Compound & Theory & Remark & Result \\
\hline
amorphous Si70B30 oxide & r2SCAN+rVV10 & a learned potential made the glass & density 2.128 g/cm³; tensile modulus 52.766 GPa; cation coordination number (mean) 3.691; mean bond length ⟨d⟩ 1.558 angstrom; formation energy -2.848 eV/atom \\
amorphous Si30Al8O42.2N19.8 & r2SCAN+rVV10 & a learned potential made the glass & density 2.70 g/cm³ \\
amorphous Bi27.2Pb10.4Zn5.6O56.8 & r2SCAN+rVV10 & a learned potential made the glass; the cells have voids & density 8.03 g/cm³ \\
amorphous In47Ga30Sn23 oxide & r2SCAN+rVV10 & a learned potential made the glass & density 6.42 g/cm³ \\
amorphous Sn19.2In14Zn3.7O63.1 & r2SCAN+rVV10 & a learned potential made the glass & density 6.64 g/cm³ \\
amorphous Al75Si16Y9 oxynitride with 39% N & r2SCAN+rVV10 & a learned potential made the glass & density 3.286 g/cm³; tensile modulus 173.904 GPa; cation coordination number (mean) 4.388; mean bond length ⟨d⟩ 1.886 angstrom; formation energy -2.447 eV/atom \\
amorphous Hf24.1Al8.3Mg3.6O64.1 & r2SCAN+rVV10 & a learned potential made the glass & density 7.957 g/cm³; tensile modulus 155.899 GPa; cation coordination number (mean) 5.887; mean bond length ⟨d⟩ 2.053 angstrom; formation energy -3.570 eV/atom \\
amorphous Si18.4B8Ge5.2Zr3.1O65.3 & r2SCAN+rVV10 & a learned potential made the glass & density 2.659 g/cm³; tensile modulus 50.387 GPa; cation coordination number (mean) 3.908; mean bond length ⟨d⟩ 1.645 angstrom; formation energy -2.720 eV/atom \\